Simulation summary

1. CoNiCu2 [R-3m], (11-20) face, film thickness 4.9 Å: PBEsol net magnetic moment μ 0.55 μB per atom
2. CuTa2O6 [P-1], (100) face, film thickness 14.6 Å: r²SCAN (remark: not the ground state) net magnetic moment μ 0.11 μB per atom
3. V2TiMoO8 [Cmm2], (100) face, film thickness 9.7 Å: HSE06 net magnetic moment μ 0.22 μB per atom
4. Nb4Mo3Cr [P4/mmm], (110) face, film thickness 4.5 Å: PBEsol+SOC net magnetic moment μ 0.23 μB per atom
5. Cr2Ga2Se3S3 [Cm]: HSE06 net magnetic moment μ 0.60 μB per atom
6. NbFe2Te3 [P21/m]: LDA net magnetic moment μ 0.71 μB per atom
7. MoInO4 [Cmmm]: r2SCAN+rVV10 net magnetic moment μ 0.17 μB per atom
8. MnPtCu2 [I4/mmm], (100) face, film thickness 5.5 Å: r2SCAN+rVV10 net magnetic moment μ 1.18 μB per atom